Computed values

| Formula | Symmetry | Case | Method | Remark | Result |
|---|---|---|---|---|---|
| Al₃Ti | I4/mmm, No. 139 | Sc incorporated on the Ti sublattice, chemical potentials bounded by the elemental phases or spontaneous vacancy formation, competing compounds not considered | optB86b-vdW on r2SCAN geometries | not checked against measurements | dissolution energy of Sc from bulk Sc (Ti-rich) 0.23 eV; dissolution energy of Sc from bulk Sc (Al-rich) -1.38 eV |
| reactant complex of the gas-phase abstraction Rh(MeCp)(chd) + F → Rh(cyclo[C(CH2)CHCHCHCH])(chd) + HF | - | doublet; chd: 1,3-cyclohexadiene | PBE0-D3(BJ)//ωB97X-D3(BJ) | not checked against measurements | 298 K enthalpy referenced to the isolated reactants -194.8 kJ mol⁻¹ |
| HfO2 | - | recoiling O atom, monoclinic baddeleyite structure, axes a < b < c, β = 99°, bonded to 3 Hf, 192-atom cell at 0 K, kicked about 3° off [001], 69° from pointing at a bonded neighbour, on a line that passes 1.0 Å from the O atom 2.6 Å ahead | r2SCAN molecular dynamics | - | max. KE of any other atom (E_PKA = 11.9 eV) 2.9 eV; max. KE of any other atom (E_PKA = 14.3 eV) 3.1 eV; max. KE of any other atom (E_PKA = 17.2 eV) 2.9 eV; max. KE of any other atom (E_PKA = 20.6 eV) 2.3 eV; max. KE of any other atom (E_PKA = 22.6 eV) 1.7 eV |
| gas-phase proton-transfer reaction SnCl₂ + PH₃ → Sn(PH₂)Cl + HCl | - | - | CCSD(T)//ωB97X-D3(BJ) | - | H(products) − H(reactants) at 298 K 89.3 kJ mol⁻¹ |
| R3m InGaZnO₄ with 25% of the Zn atoms replaced by Pb (3.1×10²¹ cm⁻³) | - | crystal with separate Ga and Zn layers, neutral dopants in a periodic supercell, undoped r2SCAN lattice parameters, C_s site symmetry, without SOC | HSE06 on r2SCAN geometries | not checked against measurements; the host is distorted throughout the cell | Pb p level center in the CB above the VBM 6.94 eV; bottom of the Pb p level in the conduction band (above the valence band edge) 6.72 eV; top of the lead p level in the conduction band, referenced to the valence band top 7.02 eV; filling of the Pb p level in the conduction band 0.0 %; share on Pb of the Pb p level in the conduction band 35 % |
| hydrogen transfer to the surface (N(CH₃)₂* → CH₃NCH₂* + H*) on Si-terminated NbSi₂(101̄2) with an initial Si adatom density of 13.7 nm⁻² | - | slab area 1.53 × 10⁻¹⁴ cm² per cell | RPBE//rev-vdW-DF2 | the surface itself rearranges; the layer rearranges into a higher form than its reference, and a lower one may exist; the layer has a lower arrangement that the search missed | E_TS − E_IS, with the adsorbed reactant as initial state 1.32 eV |
| AlRu | Pm3̄m, No. 221 | vacancy-mediated migration of Re, on the Al sublattice, in a pair with one Al vacancy | r²SCAN | not checked against measurements; the vacancy wasn't relaxed in its final electronic state; in the lowest pair an atom of Ru has filled the Al vacancy and left its own site empty | impurity–vacancy binding energy (positive if attractive) 0.08 eV |
| perovskite-type BaTiO₃ co-doped on the Ti sublattice with 1 Mg and 2 Nb per 8 formula units | - | lowest-energy config. found, zero-stress cell, s.g. Cm, pc axes a ≤ b ≤ c, monodomain, const. strain, 0 K | PBEsol | the same calculation in r2SCAN+rVV10 missed its lab check; the cell is polar, so this may be a frozen ferroelectric's response | minimum principal static relative permittivity 42.2; middle eigenvalue of the static dielectric tensor 61.3; highest principal value of the static permittivity tensor 111 |